Computed values

Q: What does r2SCAN+rVV10 give for the reaction Si-H + H2 → Si-H + H2 of one molecule with one Si-H bond in amorphous SiN:H containing 20 at.% hydrogen (modeled as Si₄₄N₆₂H₂₆) (at one 1.48 Å bond picked as typical, with the attacked Si bonded to 1 H and 3 N, and the leaving H to 1 Si, with the molecule beside it, before it reacts) (remark: the glass is a bond-switching model)?
A: The distance of the departing hydrogen atom from the attacked silicon atom is 1.48 Å, the distance between the attacked Si and the attacking H of the molecule is 4.54 Å, the distance between the attacking H of the molecule and the transferred H is 0.75 Å and the H(leaving)–H(transferred) distance is 3.17 Å.

Q: What does r2SCAN+rVV10 give for the reaction Si-H + HCl → Si-Cl + H2 of one molecule with one Si-H bond in amorphous hydrogenated silicon carbide (a-SiC:H) containing 42 at.% hydrogen (Si₄₀C₄₄H₆₀ model) (at one 1.51 Å bond picked as typical, with the attacked Si bonded to 1 H and 3 C, and the leaving H to 1 Si, with the molecule beside it, before it reacts) (remark: the glass is a bond-switching model)?
A: The distance of the departing hydrogen atom from the attacked silicon atom is 1.51 Å, the separation between the Si under attack and the incoming molecule's Cl is 4.84 Å, the separation between the incoming molecule's Cl and the transferred H is 1.33 Å and the H(leaving)–H(transferred) distance is 2.59 Å.

Q: What does r2SCAN+rVV10 give for the reaction Si-H + H2S → Si-SH + H2 of one molecule with one Si-H bond in hydrogenated amorphous silicon carbonitride (SiCN:H) with 39% H (modelled as Si36N22C28H54) (at one 1.49 Å bond picked as typical, with the attacked Si bonded to H at 1.49, N at 1.73, N at 1.78 and C at 1.95 Å, and the leaving H to 1 Si, with the molecule beside it, before it reacts) (remark: the glass is a bond-switching model)?
A: The distance of the departing hydrogen atom from the attacked silicon atom is 1.49 Å, the separation between the Si under attack and the incoming molecule's S is 6.31 Å, the separation between the incoming molecule's S and the transferred H is 1.35 Å and the H(leaving)–H(transferred) distance is 4.38 Å.

Q: What does r2SCAN+rVV10 give for the reaction Si-H + H2 → Si-H + H2 of one molecule with one Si-H bond in amorphous hydrogenated silicon with 10 at.% hydrogen content (simulated as H₁₂Si₁₀₈) (at one 1.49 Å bond picked as typical, with the attacked Si bonded to 1 H and 3 Si, and the leaving H to 1 Si, with the molecule beside it, before it reacts) (remark: a learned potential made the glass)?
A: The distance of the departing hydrogen atom from the attacked silicon atom is 1.49 Å, the distance between the attacked Si and the attacking H of the molecule is 3.31 Å, the distance between the attacking H of the molecule and the transferred H is 0.75 Å and the H(leaving)–H(transferred) distance is 2.04 Å.